[GGA-PBEsol] CuIrMnTi (P4₂/mmc): incompressibility = 189 GPa
[GGA-PBEsol] AgBiIn₂Se₂ (I4̄m2): incompressibility = 46 GPa
[r2SCAN meta-GGA] Co₁₁Si₅ (Pm3̄m): incompressibility = 217 GPa
[MACE-MPA-0 (machine-learned potential)] B₂InN₄Sc (I4̄2m): incompressibility = 221 GPa